Simulation summary

[GGA-PBE] CuSc [Cmcm], (010) facet, 14.8 Å thin film (remark: doubtful: it includes the strain energy of another functional's geometry): surface energy = 1.18 J/m²
[DFT-LDA] ordered Cd0.5Zn0.5Te [P3m1], (11-20) facet, 11.0 Å thin film (remark: doubtful: it includes the strain energy of another functional's geometry): surface energy = 0.34 J/m²